a single Ta adatom on W(110) under 3% of biaxial compression by r2SCAN+rVV10 -> shortest distance to an W atom at the most stable adsorption site 2.53 Å, vertical adatom height in the most favourable adsorption site, referenced to the clean surface's outermost atom 1.98 Å, Bader charge at the preferred adsorption site 0.34 e, Hirshfeld spin moment (absolute value) of the adsorbed atom at its global-minimum adsorption site 0.00 μ_B